According to r2SCAN+rVV10, a freestanding (110)-oriented cubic Fm-3m HfO2 thin film with a thickness of 5 cation layers (no adsorbates, symmetry imposed) (remark: this method missed its lab check; keeps its phase only while its symmetry is held) has a cation layer 1–2 spacing change vs. bulk (layer 1 at surface, avg. of both sides) of -19.2 % and a cation layer 2–3 spacing change vs. bulk (layer 1 at surface, avg. of both sides) of 7.6 %.
According to r2SCAN+rVV10, a Pca2_1 ZrO2 (001) slab in vacuum (4 cation layers) (polar axis along c, clean surfaces, labeled by the as-cut polarization) (remark: this method missed its lab check; the film left that phase as it relaxed, and what it became depends on the search) has a cation interlayer relaxation Δd_1,2 vs. bulk (counted from the P+ surface) of 5.1 %, a cation interlayer relaxation Δd_2,3 vs. bulk (counted from the P+ surface) of 5.1 % and a cation interlayer relaxation Δd_3,4 vs. bulk (counted from the P+ surface) of 5.1 %.
According to r2SCAN+rVV10, a Pca2_1 Hf0.5Zr0.5O2 (011) slab in vacuum (8 cation layers) (polar axis c, Hf and Zr in alternate planes, at -3% biaxial strain, with 1 × (OH⁻ added on the positive face and H⁺ added on the negative face) per 35 Å² cell) (remark: not checked against measurements) has a cation interlayer relaxation Δd_1,2 vs. bulk (counted from the P+ surface) of -21.6 %, a cation interlayer relaxation Δd_2,3 vs. bulk (counted from the P+ surface) of 10.2 %, a cation interlayer relaxation Δd_3,4 vs. bulk (counted from the P+ surface) of -2.7 %, a cation interlayer relaxation Δd_4,5 vs. bulk (counted from the P+ surface) of 2.1 %, a cation interlayer relaxation Δd_5,6 vs. bulk (counted from the P+ surface) of -1.8 % and a cation interlayer relaxation Δd_6,7 vs. bulk (counted from the P+ surface) of 7.3 %.